First-principles data

r²SCAN gives interstitial Fe in Ti2AlC [P63/mmc] a magnetic moment of Fe of 2.27 μB, a relaxation volume of 8.5 Å³, a shortest Fe-Al distance of 2.26 Å and a shortest Fe-Ti distance of 2.62 Å. PBEsol on r²SCAN geometries predicts that a Fe interstitial in Ta2C [No. 164] has a magnetic moment of Fe of 0.76 μB.